We ran PBE on ZrSiTe (P4/nmm) and found that its energy of formation is -0.81 eV per atom. We ran a learned potential, harmonic, on a structure that the potential relaxed and DFT didn't on Cs2RbI3 (C2/m) and found that its lowest optical phonon at Γ (negative if imaginary) by a learned potential is 32 cm⁻¹, its highest phonon at Γ without the LO shift by a learned potential is 81 cm⁻¹, its lowest phonon among the waves that double the cell (negative if imaginary) by a learned potential is 17 cm⁻¹, its most imaginary phonon (negative, or 0 if there is none) by a learned potential is 0 cm⁻¹, its top of the phonon spectrum by a learned potential is 97 cm⁻¹ and its mean phonon frequency by a learned potential is 56 cm⁻¹. We ran r²SCAN+rVV10 on Li2CoI2Cl2 (Cmmm, #65) and found that its energy of formation is -1.23 eV per atom. We ran r²SCAN+rVV10 on La3CI5 (P-1, #2) and found that its density is 5.22 g/cm³, its energy above competing phases is 2 meV/atom and its cohesive energy is 4.60 eV/atom. We ran HSE06 on RbSnCl3 (R3m, #160) and found that its calculated band gap is 2.42 eV. When Te (P6/mmm, #191) is calculated with PBE, the energy of formation is 0.22 eV per atom. When Te (amorphous) is measured, the formation enthalpy is 2.7 kcal/mol, or 0.117 eV/atom (298 K, amorphous precipitate). We ran r²SCAN+rVV10 on LiTlPo (Pnma, #62) and found that its net moment is 0.00 μB per atom. We ran PBE on KMgH3 (Pm-3m, #221) and found that its energy of formation is -0.26 eV per atom. When AgSe2 (Pnnm, #58) is calculated with r2SCAN, the density is 6.25 g/cm³, the cohesive energy is 2.73 eV/atom and the states at Fermi level is 0.444 per eV per atom. We ran HSE06 on CuMnF4 (I4/mcm) and found that its volume is 11.4 Å³ per atom. When HfC (P-3m1) is calculated with r2SCAN, the density is 12.50 g/cm³, the energy above competing phases is 111 meV/atom, the cohesive energy is 7.96 eV/atom and the states at Fermi level is 0.13 per eV per atom. In experiments on HfC (Fm-3m), the cohesive energy is 380 kcal/mol. In experiments on HfC (rock salt, Fm-3m), the density is 12.67 g/cm³ (theoretical density). We ran r²SCAN+U on Li4Mo5O10 (P-1, #2) and found that its energy of formation is -2.06 eV per atom. When Zr6FeGa2 (P-62m, #189) is calculated with r2SCAN, the density is 6.89 g/cm³, the energy above competing phases is 40 meV/atom, the cohesive energy is 5.29 eV/atom and the states at Fermi level is 0.96 per eV per atom. We ran r²SCAN, by a search for non-collinear orders on KMnRhS3 (Cmcm, #63) and found that its net moment with spins free to turn is 0.00 μB per formula unit. When CuFeSe2 (Fmm2, #42) is calculated with r2SCAN, the density is 5.45 g/cm³ and the cohesive energy is 3.74 eV/atom. Experimentally, CuFeSe2 (eskebornite, Pm-3m) has a density of 5.44 g/cm³ (calculated from X-ray cell). When Cs2SnTe3 (C2/m, #12) is calculated with r2SCAN, the net moment is 0.00 μB per atom. When Lu2CoAl2 (Immm) is calculated with PBE, the net moment is 0.00 μB per atom. We ran HSEsol on LuCuMg3S5 (P3m1, #156) and found that its volume is 18.2 Å³ per atom. We ran r2SCAN on Li2CoGeS4 (Pc, #7) and found that its net moment is 0.00 μB per atom. When Cs2SCl6 (Fm-3m) (no spin) is calculated with r2SCAN, the volume is 30.5 Å³ per atom. We ran PBE on zinc-blende LiI and found that its density is 3.33 g/cm³ and its cohesive energy is 2.70 eV/atom. Experiment gives LiI (Fm-3m) a cohesive energy of 128 kcal/mol, or 2.78 eV per atom (six-coordinate structure). Experiment gives LiI (cubic, Fm-3m) a density of 4.076 g/cm³. We ran r²SCAN+rVV10 on NaTe4 (P-1, #2) and found that its calculated band gap is 0.00 eV. When rhombohedral PrAlO3 is calculated with r2SCAN, the density is 6.69 g/cm³ and the energy above competing phases is -98 meV/atom. We ran r2SCAN on AgYbO2 (R-3m) and found that its energy of formation is -2.24 eV per atom.